| formula | system | method | remark | quadrupole coupling C_Q of ¹⁷O [MHz] | field-gradient asymmetry η |
|---|---|---|---|---|---|
| amorphous InGaZnO₄ | O atom (bonded to 2 In and 1 Ga; 3.22 Å from the defect) at interstitial H (charge +1; as a hydroxyl; nearest metals Zn at 2.2 Å, In at 2.5 Å, In at 2.6 Å, Ga at 2.6 Å and In at 2.7 Å) | r²SCAN | such values missed their lab check; a learned potential made the glass | 4.40 | 0.70 |